DFT results

DFT-HSE06 run on diamond cubic silicon in Fd-3m, #227, substitutional Ta, charge 0, spin 1/2, about D2d symmetry, nucleus: Si with 4 Si at 2.35 to 2.36 Å, 3.88 Å from the atom with the most spin, mean of 4 alike (remark: the isotropic part lacks core polarization) finished: weakest principal silicon-29 hyperfine coupling = -0.97 MHz, middle principal silicon-29 HFC value by magnitude = -1.30 MHz, silicon-29 hyperfine interaction along the principal axis of strongest coupling = -1.30 MHz